DD-r²SCANH predicts that monoclinic CoF4Pb (space group C2/m) has a total magnetic moment per atom of 0.5 μ_B/atom.